Computed values

r2SCAN with spin–orbit coupling predicts that Ba8Bi4O17 [No. 8] has a valence-band spin splitting Δv of 0.00 meV, a spin splitting of the conduction band of 5 meV and a spin-splitting parameter α of the conduction band of 0.10 eV Å. r2SCAN with spin–orbit coupling predicts that Hf2TiPt4Sb4 [No. 121] has a valence-band spin splitting Δv of 0.00 meV, a spin splitting of the conduction band of 0.00 meV and a spin-splitting parameter α of the conduction band of 0.12 eV Å. r2SCAN with spin–orbit coupling gives rubidium hydroxide [No. 36] a valence-band spin splitting Δv of 0.00 meV and a spin splitting of the conduction band of 0.00 meV. r2SCAN with spin–orbit coupling gives Y4Al4O11 [P1] a valence-band spin splitting Δv of 0.00 meV, a spin splitting of the conduction band of 6 meV and a spin-splitting parameter α of the conduction band of 0.06 eV Å.